Compound & System & Theory & Remark & Result \\
\hline
H–Si(111) (one Si–H bond per surface Si) & band of the symmetric C-H stretch of CH3 bonded to C (3 modes per cell) at the reacting site after the step Si-H* + Hf(NEtMe)4 → Si-Hf(NEtMe)3* + HNEtMe, computational cell 1.2 nm² in area & r2SCAN+rVV10 & the product may have lower forms & mean length of the bonds involved in the stretch 1.094 angstrom; axial component of the bond's Cartesian interatomic force constant 29.7 eV/Å² \\
OH-terminated amorphous SiO$_{2}$ (4.1 OH nm⁻²) & band of the O-H stretch of hydrogen-bonded OH bonded to Si (one mode per cell) at the reacting site after the step O-H* + O-HfCl3* → (O)2HfCl2* + HCl (earlier: HfCl4 binds at O-H and loses Cl as HCl), computational cell 1.5 nm² in area & rev-vdW-DF2 & one small patch, and a learned potential made the glass; the product may have lower forms & mean length of the bonds involved in the stretch 0.985 angstrom \\